DFT results

| formula | system | functional | remark | result |
|---|---|---|---|---|
| an O vacancy with added F near the interface of amorphous Al2O3 on amorphous In3GaZn2O8 | 0.4 Å into the amorphous Al2O3 from interface 2 | HSE06 | one site in one model; includes a wider rearrangement of the stack; not checked against measurements | binding energy (positive if bound) relative to a free F atom (charge +1 before and after) 6.34 eV |
| V_O with added F near the a-Al2O3/a-InGaZn4O7 interface | distance from interface 1 into the amorphous Al2O3: 0.7 Å | HSE06 | one site in one model; includes a wider rearrangement of the stack; a lower structure may be missing; not checked against measurements | binding energy (positive if bound) relative to a free F atom (Fermi level at the VBM of amorphous InGaZn4O7) 2.80 eV; binding energy (positive if bound) relative to a free F atom (Fermi level at mid-gap of amorphous InGaZn4O7) 4.03 eV; binding energy (positive if bound) relative to a free F atom (Fermi level at the CBM of amorphous InGaZn4O7) 5.27 eV |